Computed values

* Hf3 Ir1 [I-42m]: r²SCAN Fermi speed 1.56 10⁵ m/s
* La2Pt2In [P4/mbm]: r²SCAN Fermi speed 4.55 10⁵ m/s